DFT results

When the gas-phase dissociative electron attachment e⁻ + GaMe(OH2) → Ga(OH2) + CH3⁻ is calculated with ωB97M-V//ωB97X-D3(BJ) (remark: not checked against measurements), the thermochemical threshold at 0 K is 2.64 eV.
We ran B2GP-PLYP-D3(BJ)//ωB97X-D3(BJ) on the dissociative attachment process e + C2F5I → F⁻ + CF2ICF2 in the gas phase (parent molecule: pentafluoroiodoethane) (remark: not checked against measurements) and found that its thermochemical threshold at 0 K is 1.76 eV.
When the gas-phase dissociative electron attachment e⁻ + SeO2Br2 → SeOBr2⁻ + O is calculated with PBE0-D3(BJ)//ωB97X-D3(BJ) (remark: not checked against measurements), the thermochemical threshold at 0 K is -0.77 eV.
When the reaction ZrCl2I(g) + e⁻ → ZrClI⁺(g) + Cl(g) + 2e⁻ is calculated with B2GP-PLYP-D3(BJ)//ωB97X-D3(BJ) (remark: not checked against measurements), the thermochemical threshold at 0 K is 12.33 eV.
We ran ωB97M-V//ωB97X-D3(BJ) on the gas-phase dissociative ionization e⁻ + Me2C=CH2 → CH3CCH2⁺ + CH3 + 2 e⁻ (parent molecule: isobutene) and found that its thermochemical threshold at 0 K is 11.57 eV.
We ran r2SCAN-D4//ωB97X-D3(BJ) on the gas-phase dissociative electron attachment e⁻ + Ge(tBu)Cl3 → GeCl3⁻ + tBu (remark: not checked against measurements) and found that its thermochemical threshold at 0 K is -0.95 eV.
We ran ωB97M-V//ωB97X-D3(BJ) on the gas-phase ion-pair formation e⁻ + AlH2I → AlH2⁺ + I⁻ + e⁻ (remark: not checked against measurements) and found that its thermochemical threshold at 0 K is 7.65 eV.
When the gas-phase dissociative electron attachment e⁻ + GaF3(OMe2) → GaF3⁻ + Me2O is calculated with r2SCAN-D4//ωB97X-D3(BJ) (remark: not checked against measurements), the thermochemical threshold at 0 K is -0.63 eV.
We ran PBE0-D3(BJ)//ωB97X-D3(BJ) on the gas-phase ion-pair formation e⁻ + Ni(CO)2(SMe2) → Ni(CO)2⁻ + Me2S⁺ + e⁻ (remark: not checked against measurements; the double hybrid and the other functionals disagree) and found that its thermochemical threshold at 0 K is 8.94 eV.
We ran PBE0-D3(BJ)//ωB97X-D3(BJ) on the reaction AlBr2(g) + e⁻ → AlBr⁺(g) + Br(g) + 2e⁻ (remark: not checked against measurements) and found that its thermochemical threshold at 0 K is 11.44 eV.
We ran r2SCAN-D4//ωB97X-D3(BJ) on the gas-phase dissociative electron attachment e⁻ + ZrCl(NMe2) → Zr(NMe2) + Cl⁻ (remark: not checked against measurements; a ground state's spin is unsure) and found that its thermochemical threshold at 0 K is 1.93 eV.
When the gas-phase dissociative electron attachment e⁻ + SiH(OEt)3 → SiH(OEt)2 + OEt⁻ is calculated with r2SCAN-D4//ωB97X-D3(BJ) (remark: not checked against measurements), the thermochemical threshold at 0 K is 3.35 eV.
When the gas-phase dissociative electron attachment e⁻ + i-Si4H10 → Si(SiH3)3 + H⁻ is calculated with CCSD(T)//ωB97X-D3(BJ) (remark: not checked against measurements), the thermochemical threshold at 0 K is 2.85 eV.
We ran B2GP-PLYP-D3(BJ)//ωB97X-D3(BJ) on the gas-phase dissociative ionization e⁻ + In(OMe)3 → In(OMe)2 + OCH3⁺ (rearranged) + 2 e⁻ (remark: not checked against measurements) and found that its thermochemical threshold at 0 K is 10.00 eV.
We ran B2GP-PLYP-D3(BJ)//ωB97X-D3(BJ) on the reaction BH2(SiH3)(g) + e⁻ → BH(SiH3)⁺(g) + H(g) + 2e⁻ (remark: not checked against measurements) and found that its thermochemical threshold at 0 K is 11.73 eV.
We ran B2GP-PLYP-D3(BJ)//ωB97X-D3(BJ) on the dissociative attachment process e + CCl2BrI → Cl⁻ + CClBrI in the gas phase (remark: not checked against measurements) and found that its thermochemical threshold at 0 K is -0.70 eV.
We ran CCSD(T)//ωB97X-D3(BJ) on the gas-phase ion-pair formation e⁻ + Bi(vinyl)3 → Bi(vinyl)2⁺ + C2H3⁻ + e⁻ (remark: not checked against measurements) and found that its thermochemical threshold at 0 K is 8.74 eV.
We ran ωB97M-V//ωB97X-D3(BJ) on free-electron attachment to gas-phase Co(NO) producing the atomic cobalt anion and neutral NO (remark: not checked against measurements; the double hybrid and the other functionals disagree; a ground state's spin is unsure; spin-contaminated; lacks the spin-orbit correction) and found that its thermochemical threshold at 0 K is 0.26 eV.
We ran CCSD(T)//ωB97X-D3(BJ) on the reaction CH3CHF2(g) + e⁻ → CH3CF2⁺(g) + H(g) + 2e⁻ (parent molecule: 1,1-difluoroethane) and found that its thermochemical threshold at 0 K is 12.06 eV.
When the gas-phase ion-pair formation e⁻ + Ir(hfac) → Ir⁺ + hfac⁻ + e⁻ (hfac: hexafluoroacetylacetonato) is calculated with PBE0-D3(BJ)//ωB97X-D3(BJ) (remark: not checked against measurements; includes a large, rough spin-orbit shift; a ground state's spin is unsure), the thermochemical threshold at 0 K is 8.32 eV.
When the gas-phase dissociative ionization e⁻ + AlCl(NMe2) → Al(NMe2) + Cl⁺ + 2 e⁻ is calculated with B2GP-PLYP-D3(BJ)//ωB97X-D3(BJ) (remark: not checked against measurements), the thermochemical threshold at 0 K is 16.22 eV.
We ran CCSD(T)//ωB97X-D3(BJ) on the dissociative attachment process e + AlCl2(SH) → Cl⁻ + AlCl(SH) in the gas phase (remark: not checked against measurements) and found that its thermochemical threshold at 0 K is 1.46 eV.
When the gas-phase ion-pair formation e⁻ + BH2Me → BHMe⁺ + H⁻ + e⁻ is calculated with B2GP-PLYP-D3(BJ)//ωB97X-D3(BJ) (remark: not checked against measurements), the thermochemical threshold at 0 K is 10.79 eV.
We ran CCSD(T)//ωB97X-D3(BJ) on the gas-phase ion-pair formation e⁻ + Et2S → CH3CHSCH2CH3⁺ + H⁻ + e⁻ (parent molecule: diethyl sulfide) (remark: not checked against measurements) and found that its thermochemical threshold at 0 K is 9.53 eV.